formula	space group	method	mean electron effective mass [m_e]
Ag2W2O7	P-1	r2SCAN	1.10